Crystal  Case  Method  Remark  Result
α-cristobalite SiO2(101) with a single-silanol surface concentration of 4.9 × 10¹⁴ cm⁻²  reaction O-SiCl3* + H2O2 → O-SiCl2(OOH)* + HCl (co-reactant's ligand exchange; following O-H* + SiCl4 → O-SiCl3* + HCl; the grafted Si is bonded to one O of the surface), calculated in a cell of 1.63 square nanometers  transition-state theory on RPBE//r²SCAN+rVV10  r2SCAN+rVV10 missed its lab check on barriers  log10 of the reaction rate per free site (s⁻¹) from the gas phase at 1 Torr and 100 °C -13.4; log10 of the reaction rate per free site (s⁻¹) from the gas phase at 1 Torr and 200 °C -10.7; log10 of the reaction rate per free site (s⁻¹) from the gas phase at 1 Torr and 300 °C -8.8; log10 of the reaction rate per free site (s⁻¹) from the gas phase at 1 Torr and 400 °C -7.5
Ge(111), with one F on each top Ge atom  etch step (*Ge)3GeF + H2O(g) → (*Ge)2GeF(OH) + *GeH (H2O breaking the Ge-Ge back bond), 1.25 nm² cell  transition-state theory on HSE06-D3(BJ)//r²SCAN+rVV10  r2SCAN+rVV10 missed its lab check on barriers  log10 of the reaction rate per free site (s⁻¹) from the gas at 1 Torr and 25 °C -22.8; log10 of the reaction rate per free site (s⁻¹) from the gas at 1 Torr and 250 °C -12.2; log10 of the reaction rate per free site (s⁻¹) from the gas at 1 Torr and 600 °C -6.3; common logarithm of the elementary-step rate constant in s⁻¹ at 25 °C, referenced to the adsorbed state -19.2; common logarithm of the elementary-step rate constant in s⁻¹ at 250 °C, referenced to the adsorbed state -5.8; common logarithm of the elementary-step rate constant in s⁻¹ at 600 °C, referenced to the adsorbed state 1.3